Simulation summary

At the G0W0@ωB97X-D3(BJ)//ωB97X-D3(BJ) level, gaseous SiHBr3 (name: tribromosilane) shows a binding energy of occupied level 1 (counted from the highest, with levels of like energy grouped) of 10.9 eV, a binding energy of occupied level 2 (counted from the highest, with levels of like energy grouped) of 11.3 eV, a binding energy of occupied level 3 (counted from the highest, with levels of like energy grouped) of 11.8 eV, a binding energy of occupied level 4 (counted from the highest, with levels of like energy grouped) of 13.7 eV, a binding energy of occupied level 5 (counted from the highest, with levels of like energy grouped) of 14.2 eV and a binding energy of occupied level 6 (counted from the highest, with levels of like energy grouped) of 17.9 eV.

According to G0W0@ωB97X-D3(BJ)//ωB97X-D3(BJ), gaseous S2F2 (name: disulfur difluoride) has a binding energy of occupied level 1 (counted from the highest, with levels of like energy grouped) of 10.9 eV, a binding energy of occupied level 2 (counted from the highest, with levels of like energy grouped) of 11.2 eV, a binding energy of occupied level 3 (counted from the highest, with levels of like energy grouped) of 12.9 eV, a binding energy of occupied level 4 (counted from the highest, with levels of like energy grouped) of 15.4 eV, a binding energy of occupied level 5 (counted from the highest, with levels of like energy grouped) of 16.2 eV and a binding energy of occupied level 6 (counted from the highest, with levels of like energy grouped) of 16.9 eV.

According to G0W0@ωB97X-D3(BJ)//ωB97X-D3(BJ), gaseous Ni(CO)(PH3) (name: carbonyl(phosphine)nickel) (remark: not checked against measurements) has a binding energy of occupied level 1 (counted from the highest, with levels of like energy grouped) of 6.7 eV, a binding energy of occupied level 2 (counted from the highest, with levels of like energy grouped) of 6.8 eV, a binding energy of occupied level 3 (counted from the highest, with levels of like energy grouped) of 7.3 eV, a binding energy of occupied level 4 (counted from the highest, with levels of like energy grouped) of 11.9 eV, a binding energy of occupied level 5 (counted from the highest, with levels of like energy grouped) of 14.6 eV and a binding energy of occupied level 6 (counted from the highest, with levels of like energy grouped) of 14.8 eV.

According to G0W0@ωB97X-D3(BJ)//ωB97X-D3(BJ), gaseous AlMe2(OH) (name: hydroxodimethylaluminium) has a binding energy of occupied level 1 (counted from the highest, with levels of like energy grouped) of 10.2 eV.

At the G0W0@ωB97X-D3(BJ)//ωB97X-D3(BJ) level, gaseous Ga(OAc) (name: (acetato)gallium) shows a binding energy of occupied level 1 (counted from the highest, with levels of like energy grouped) of 9.2 eV.

At the G0W0@ωB97X-D3(BJ)//ωB97X-D3(BJ) level, gaseous SiF3(OiPr) (name: trifluoro(isopropoxy)silane) shows a binding energy of occupied level 1 (counted from the highest, with levels of like energy grouped) of 11.8 eV, a binding energy of occupied level 2 (counted from the highest, with levels of like energy grouped) of 12.3 eV, a binding energy of occupied level 3 (counted from the highest, with levels of like energy grouped) of 13.6 eV, a binding energy of occupied level 4 (counted from the highest, with levels of like energy grouped) of 14.1 eV, a binding energy of occupied level 5 (counted from the highest, with levels of like energy grouped) of 14.2 eV and a binding energy of occupied level 6 (counted from the highest, with levels of like energy grouped) of 14.4 eV.

According to G0W0@ωB97X-D3(BJ)//ωB97X-D3(BJ), gaseous BH3(CO) (name: carbonyltrihydridoboron) has a binding energy of occupied level 1 (counted from the highest, with levels of like energy grouped) of 12.4 eV, a binding energy of occupied level 2 (counted from the highest, with levels of like energy grouped) of 14.2 eV, a binding energy of occupied level 3 (counted from the highest, with levels of like energy grouped) of 17.7 eV and a binding energy of occupied level 4 (counted from the highest, with levels of like energy grouped) of 19.3 eV.

According to G0W0@ωB97X-D3(BJ)//ωB97X-D3(BJ), gaseous SiF3(dmae) (name: (2-dimethylaminoethoxy)trifluorosilane) has a binding energy of occupied level 1 (counted from the highest, with levels of like energy grouped) of 10.9 eV, a binding energy of occupied level 2 (counted from the highest, with levels of like energy grouped) of 11.5 eV, a binding energy of occupied level 3 (counted from the highest, with levels of like energy grouped) of 12.1 eV, a binding energy of occupied level 4 (counted from the highest, with levels of like energy grouped) of 13.8 eV, a binding energy of occupied level 5 (counted from the highest, with levels of like energy grouped) of 13.9 eV and a binding energy of occupied level 6 (counted from the highest, with levels of like energy grouped) of 13.9 eV.

At the G0W0@ωB97X-D3(BJ)//ωB97X-D3(BJ) level, gaseous IrOCl (name: chlorooxoiridium) (remark: not checked against measurements) shows a binding energy of occupied level 1 (counted from the highest, with levels of like energy grouped) of 9.9 eV, a binding energy of occupied level 2 (counted from the highest, with levels of like energy grouped) of 10.7 eV, a binding energy of occupied level 3 (counted from the highest, with levels of like energy grouped) of 13.1 eV, a binding energy of occupied level 4 (counted from the highest, with levels of like energy grouped) of 13.7 eV, a binding energy of occupied level 5 (counted from the highest, with levels of like energy grouped) of 15.3 eV and a binding energy of occupied level 6 (counted from the highest, with levels of like energy grouped) of 16.8 eV.

At the G0W0@ωB97X-D3(BJ)//ωB97X-D3(BJ) level, gaseous FeCpCl (name: chloro(cyclopentadienyl)iron) (remark: not checked against measurements) shows a binding energy of occupied level 1 (counted from the highest, with levels of like energy grouped) of 8.7 eV, a binding energy of occupied level 2 (counted from the highest, with levels of like energy grouped) of 8.7 eV, a binding energy of occupied level 3 (counted from the highest, with levels of like energy grouped) of 9.7 eV, a binding energy of occupied level 4 (counted from the highest, with levels of like energy grouped) of 10.9 eV, a binding energy of occupied level 5 (counted from the highest, with levels of like energy grouped) of 11.2 eV and a binding energy of occupied level 6 (counted from the highest, with levels of like energy grouped) of 11.4 eV.

At the G0W0@ωB97X-D3(BJ)//ωB97X-D3(BJ) level, gaseous GaCl(NH2) (name: amidochlorogallium) (remark: not checked against measurements) shows a binding energy of occupied level 1 (counted from the highest, with levels of like energy grouped) of 8.8 eV, a binding energy of occupied level 2 (counted from the highest, with levels of like energy grouped) of 10.3 eV, a binding energy of occupied level 3 (counted from the highest, with levels of like energy grouped) of 11.6 eV, a binding energy of occupied level 4 (counted from the highest, with levels of like energy grouped) of 11.8 eV, a binding energy of occupied level 5 (counted from the highest, with levels of like energy grouped) of 12.6 eV and a binding energy of occupied level 6 (counted from the highest, with levels of like energy grouped) of 13.1 eV.

According to G0W0@ωB97X-D3(BJ)//ωB97X-D3(BJ), gaseous InH(NEt2) (name: (diethylamido)hydridoindium) (remark: not checked against measurements) has a binding energy of occupied level 1 (counted from the highest, with levels of like energy grouped) of 7.5 eV, a binding energy of occupied level 2 (counted from the highest, with levels of like energy grouped) of 7.9 eV, a binding energy of occupied level 3 (counted from the highest, with levels of like energy grouped) of 10.1 eV, a binding energy of occupied level 4 (counted from the highest, with levels of like energy grouped) of 10.7 eV, a binding energy of occupied level 5 (counted from the highest, with levels of like energy grouped) of 12.0 eV and a binding energy of occupied level 6 (counted from the highest, with levels of like energy grouped) of 12.3 eV.

According to G0W0@ωB97X-D3(BJ)//ωB97X-D3(BJ), gaseous MoCp(allyl) (name: (allyl)(cyclopentadienyl)molybdenum) (remark: not checked against measurements; a ground state's spin is unsure) has a binding energy of occupied level 1 (counted from the highest, with levels of like energy grouped) of 6.5 eV, a binding energy of occupied level 2 (counted from the highest, with levels of like energy grouped) of 7.2 eV, a binding energy of occupied level 3 (counted from the highest, with levels of like energy grouped) of 7.4 eV, a binding energy of occupied level 4 (counted from the highest, with levels of like energy grouped) of 8.2 eV, a binding energy of occupied level 5 (counted from the highest, with levels of like energy grouped) of 8.6 eV and a binding energy of occupied level 6 (counted from the highest, with levels of like energy grouped) of 9.4 eV.

At the G0W0@ωB97X-D3(BJ)//ωB97X-D3(BJ) level, gaseous Ta(allyl)Cl4 (name: (allyl)tetrachlorotantalum) (remark: not checked against measurements) shows a binding energy of occupied level 1 (counted from the highest, with levels of like energy grouped) of 9.6 eV, a binding energy of occupied level 2 (counted from the highest, with levels of like energy grouped) of 11.2 eV, a binding energy of occupied level 3 (counted from the highest, with levels of like energy grouped) of 11.5 eV, a binding energy of occupied level 4 (counted from the highest, with levels of like energy grouped) of 12.2 eV, a binding energy of occupied level 5 (counted from the highest, with levels of like energy grouped) of 12.2 eV and a binding energy of occupied level 6 (counted from the highest, with levels of like energy grouped) of 12.7 eV.

At the G0W0@ωB97X-D3(BJ)//ωB97X-D3(BJ) level, gaseous SnH2Br2 (name: dibromodihydridotin) shows a binding energy of occupied level 1 (counted from the highest, with levels of like energy grouped) of 10.8 eV.

At the G0W0@ωB97X-D3(BJ)//ωB97X-D3(BJ) level, gaseous CH2=CF (name: 1-fluorovinyl radical) (remark: not checked against measurements) shows a binding energy of occupied level 1 (counted from the highest, with levels of like energy grouped) of 10.7 eV, a binding energy of occupied level 2 (counted from the highest, with levels of like energy grouped) of 10.8 eV, a binding energy of occupied level 3 (counted from the highest, with levels of like energy grouped) of 10.9 eV, a binding energy of occupied level 4 (counted from the highest, with levels of like energy grouped) of 15.4 eV, a binding energy of occupied level 5 (counted from the highest, with levels of like energy grouped) of 16.8 eV and a binding energy of occupied level 6 (counted from the highest, with levels of like energy grouped) of 17.3 eV.

At the G0W0@ωB97X-D3(BJ)//ωB97X-D3(BJ) level, gaseous Sb(NH2)2 (name: diamidoantimony) (remark: not checked against measurements) shows a binding energy of occupied level 1 (counted from the highest, with levels of like energy grouped) of 7.0 eV, a binding energy of occupied level 2 (counted from the highest, with levels of like energy grouped) of 9.1 eV, a binding energy of occupied level 3 (counted from the highest, with levels of like energy grouped) of 9.5 eV, a binding energy of occupied level 4 (counted from the highest, with levels of like energy grouped) of 10.4 eV, a binding energy of occupied level 5 (counted from the highest, with levels of like energy grouped) of 10.9 eV and a binding energy of occupied level 6 (counted from the highest, with levels of like energy grouped) of 11.2 eV.

At the G0W0@ωB97X-D3(BJ)//ωB97X-D3(BJ) level, gaseous LaCl (name: lanthanum monochloride) (remark: not checked against measurements; a ground state's spin is unsure; spin-contaminated) shows a binding energy of occupied level 1 (counted from the highest, with levels of like energy grouped) of 5.8 eV, a binding energy of occupied level 2 (counted from the highest, with levels of like energy grouped) of 11.3 eV, a binding energy of occupied level 3 (counted from the highest, with levels of like energy grouped) of 11.6 eV, a binding energy of occupied level 4 (counted from the highest, with levels of like energy grouped) of 23.1 eV, a binding energy of occupied level 5 (counted from the highest, with levels of like energy grouped) of 26.5 eV and a binding energy of occupied level 6 (counted from the highest, with levels of like energy grouped) of 27.1 eV.

According to G0W0@ωB97X-D3(BJ)//ωB97X-D3(BJ), gaseous HC3N (name: cyanoacetylene) has a binding energy of occupied level 1 (counted from the highest, with levels of like energy grouped) of 11.8 eV, a binding energy of occupied level 2 (counted from the highest, with levels of like energy grouped) of 14.0 eV, a binding energy of occupied level 3 (counted from the highest, with levels of like energy grouped) of 14.4 eV and a binding energy of occupied level 4 (counted from the highest, with levels of like energy grouped) of 18.9 eV.

According to G0W0@ωB97X-D3(BJ)//ωB97X-D3(BJ), gaseous Ti(OMe)3(SMe) (name: (methanethiolato)trimethoxotitanium) (remark: not checked against measurements) has a binding energy of occupied level 1 (counted from the highest, with levels of like energy grouped) of 8.5 eV, a binding energy of occupied level 2 (counted from the highest, with levels of like energy grouped) of 9.5 eV, a binding energy of occupied level 3 (counted from the highest, with levels of like energy grouped) of 10.6 eV, a binding energy of occupied level 4 (counted from the highest, with levels of like energy grouped) of 10.8 eV, a binding energy of occupied level 5 (counted from the highest, with levels of like energy grouped) of 11.1 eV and a binding energy of occupied level 6 (counted from the highest, with levels of like energy grouped) of 11.4 eV.

According to G0W0@ωB97X-D3(BJ)//ωB97X-D3(BJ), gaseous Pt(CO)3(CNMe) (name: tricarbonyl(methyl isocyanide)platinum) (remark: not checked against measurements) has a binding energy of occupied level 1 (counted from the highest, with levels of like energy grouped) of 8.3 eV, a binding energy of occupied level 2 (counted from the highest, with levels of like energy grouped) of 10.4 eV, a binding energy of occupied level 3 (counted from the highest, with levels of like energy grouped) of 13.3 eV, a binding energy of occupied level 4 (counted from the highest, with levels of like energy grouped) of 15.2 eV, a binding energy of occupied level 5 (counted from the highest, with levels of like energy grouped) of 15.4 eV and a binding energy of occupied level 6 (counted from the highest, with levels of like energy grouped) of 15.6 eV.

At the G0W0@ωB97X-D3(BJ)//ωB97X-D3(BJ) level, gaseous Y(OMe)2 (name: dimethoxoyttrium) (remark: not checked against measurements) shows a binding energy of occupied level 1 (counted from the highest, with levels of like energy grouped) of 5.7 eV, a binding energy of occupied level 2 (counted from the highest, with levels of like energy grouped) of 10.2 eV, a binding energy of occupied level 3 (counted from the highest, with levels of like energy grouped) of 10.4 eV, a binding energy of occupied level 4 (counted from the highest, with levels of like energy grouped) of 14.3 eV, a binding energy of occupied level 5 (counted from the highest, with levels of like energy grouped) of 14.9 eV and a binding energy of occupied level 6 (counted from the highest, with levels of like energy grouped) of 15.1 eV.

According to G0W0@ωB97X-D3(BJ)//ωB97X-D3(BJ), gaseous CrBr3 (name: chromium tribromide) (remark: not checked against measurements) has a binding energy of occupied level 1 (counted from the highest, with levels of like energy grouped) of 10.2 eV, a binding energy of occupied level 2 (counted from the highest, with levels of like energy grouped) of 10.7 eV, a binding energy of occupied level 3 (counted from the highest, with levels of like energy grouped) of 11.1 eV, a binding energy of occupied level 4 (counted from the highest, with levels of like energy grouped) of 11.3 eV, a binding energy of occupied level 5 (counted from the highest, with levels of like energy grouped) of 11.6 eV and a binding energy of occupied level 6 (counted from the highest, with levels of like energy grouped) of 11.6 eV.

According to G0W0@ωB97X-D3(BJ)//ωB97X-D3(BJ), gaseous Ti(MeCp)Cl3 (name: trichloro(methylcyclopentadienyl)titanium) (remark: not checked against measurements) has a binding energy of occupied level 1 (counted from the highest, with levels of like energy grouped) of 9.7 eV, a binding energy of occupied level 2 (counted from the highest, with levels of like energy grouped) of 10.8 eV, a binding energy of occupied level 3 (counted from the highest, with levels of like energy grouped) of 11.5 eV, a binding energy of occupied level 4 (counted from the highest, with levels of like energy grouped) of 12.0 eV, a binding energy of occupied level 5 (counted from the highest, with levels of like energy grouped) of 12.4 eV and a binding energy of occupied level 6 (counted from the highest, with levels of like energy grouped) of 12.4 eV.